Compound & Case & Method & Remark & Result \\
\hline
Pt4 cluster adsorbed on the bare WC(0001) surface with W termination & prior to any reaction with the substrate & GGA-PBEsol & the same calculation in r2SCAN+rVV10 missed its lab check; a larger cell may hold a lower, longer shape & energy of the heaped or upright form less the flat-lying form 1.64 eV \\
otherwise bare Si(001)-(2×1) & reaction H* + Br* → HBr(g) (recombinative desorption) at the two atoms of one dimer (Si-H and Ge-Br), surface supercell of 2.36 nm² & HSE06-D3(BJ)//r2SCAN+rVV10 & not checked against measurements & reaction energy with products at infinite separation 2.49 eV \\
fifth intermediate in the aqueous cleavage of the Si-N bond of Si(NHSiH3)F2-NHSiH3 (a cluster model of silicon nitride) by water (helped by H3PO4) & 3 further explicit waters, etchant at 1 mol/L, associative path; at this point: adduct & ωB97M-V/SMD//B3LYP-D4 & - & WBI of the Si–N bond to the leaving group 0.45; net atomic charge of the silicon centre from intrinsic atomic orbitals 1.86 e; partial charge on the leaving nitrogen from intrinsic atomic orbital analysis -0.93 e \\
wurtzite-structure ZnO with 50% of its cation sites occupied by Be & zero pressure, one Zn$_{24}$Be$_{24}$O$_{48}$ SQS & r2SCAN+rVV10 & not checked against measurements & static k value perpendicular to the c-axis at fixed strain 8.91; static dielectric constant parallel to c at constant strain, ε$_∥$^S 9.33 \\
amorphous In-Ga-O with In:Ga = 1:1 & O atom (bonded to 3 In; 3.11 Å from the defect) at interstitial H (charge -1; as a hydroxyl; nearest metals Ga at 2.6 Å, In at 2.6 Å, In at 2.6 Å, In at 2.7 Å and In at 3.2 Å) & r²SCAN & such values missed their lab check; a learned potential made the glass; it may ionize in a larger cell; metals trap two of the electrons, and in HSE06 such forms are almost never as stable as charge +1; the sign means little, as η is near 1 & oxygen-17 quadrupolar coupling C_Q 3.62 MHz; EFG tensor asymmetry 0.90 \\
Ir/Cu(110) (single adatom, 1.5% biaxial tensile strain) & - & transition-state theory on r2SCAN+rVV10 & not checked against measurements; the adatom is metastable, as it's lower once it enters or rearranges the surface; the prefactor is assumed, and may be tenfold off & adatom-surface atom exchange rate per path at 25 °C 1e+07 s⁻¹; adatom-surface atom exchange rate per path at 100 °C 1.2e+08 s⁻¹; adatom-surface atom exchange rate per path at 250 °C 1.9e+09 s⁻¹; adatom-surface atom exchange rate per path at 400 °C 9e+09 s⁻¹ \\
clean Si(100)-p(2×2) with buckled dimers & surface Si atom (bonded to 3 Si, and to Ga of the adsorbate; 0.2 Å below the adsorbate-free surface's top heavy atom) beside reacted GaMe3 (split into C2H6Ga (on Si) and CH3 (on Si)), surface concentration Γ = 0.85 nm⁻² & HSE06 ΔSCF on r2SCAN+rVV10 geometries & its lab check passed, but had no case like this; other products may be lower & Si 2p3/2 XPS peak position on a binding-energy scale zeroed at the adsorbate-free surface's vacuum level and calibrated with one measured line 104.23 eV; XPS chemical shift of Si 2p3/2 from the substrate component -0.06 eV \\
reaction Ru(CH2CHCHCH2)(PhEt)* → Ru(CH2CHCHCH)(PhEt)* + H* on Ru(0001) precovered with 1.3 PhEt per nm² & 1.59 nm² cell, PhEt: ethylbenzene & optB88-vdW//rev-vdW-DF2 & the same calculation in rev-vdW-DF2 missed its lab check on clean surfaces' barriers & energy barrier for the surface reaction from the adsorbed initial state 0.54 eV; transition-state energy referenced to the vapor-phase reactant -2.11 eV; TS energy shift, covered minus clean surface, gas-referenced 0.49 eV \\
gas-phase reaction ZnMe(NiPr2) → ZnMe(NHiPr) + propene & - & ωB97M-V//PBE0-D3(BJ) & not checked against measurements & ΔH^‡(298 K), single step 258.2 kJ mol⁻¹; activation Gibbs energy ΔG‡ at 298 K and 1 bar for a single step 259 kJ mol⁻¹; activation Gibbs energy ΔG‡ at 500 K and 1 bar for a single step 259 kJ mol⁻¹; activation Gibbs energy ΔG‡ at 700 K and 1 bar for a single step 260 kJ mol⁻¹ \\
amorphous SiO$_2$ with 4.1 OH per 100 Å² of surface & (cyclopentadienyl)tris(dimethylamido)hafnium adsorbed on a full inhibitor layer of butyltrihydroxysilane (bound by Si(nBu)(OH)3 + H* → SiC4H11O2* + H2O; 2.8 per nm²), less one molecule per cell,, supercell area of 1.45 nm² & transition-state theory on HSE06-D3(BJ)//r2SCAN+rVV10 & not checked against measurements; a better pose may have been missed; one patch of a glass that a learned potential made; the slab has a lower form; with estimated vibrations & Arrhenius activation energy of molecular desorption at 250 °C 0.75 eV; log10 of the rate constant for non-dissociative desorption in s⁻¹ at 150 °C 10.1; log10 of the rate constant for non-dissociative desorption in s⁻¹ at 250 °C 11.8; log10 of the rate constant for non-dissociative desorption in s⁻¹ at 350 °C 13.0 \\
the gas-phase reaction Fe(dmamp)2 → Fe(dmamp) + dmamp & dmamp: 1-dimethylamino-2-methyl-2-propoxo & a collision-limit estimate on ωB97M(2)//PBE0-D3(BJ) & not checked against measurements; the functionals disagree widely; a ground state's spin is unsure & upper-bound log10 k(p→∞) at 200 °C, with k in s⁻¹ -30.3; upper-bound log10 k(p→∞) at 300 °C, with k in s⁻¹ -21.2; upper-bound log10 k(p→∞) at 400 °C, with k in s⁻¹ -14.8 \\
pristine RuAl(110) & surface Ru atom (bonded to 6 Al and 4 Ru, and to C of the adsorbate; level with the adsorbate-free surface's top heavy atom; one of 2 alike) beside reacted CF (split into C (on Al and Ru) and F (on Al and Ru)), surface concentration Γ = 1.00 nm⁻² & RPBE ΔSCF on r2SCAN+rVV10 geometries & its lab check passed, but had no case like this; other products may be lower & XPS chemical shift of Ru 3d5/2 from the substrate component 0.48 eV \\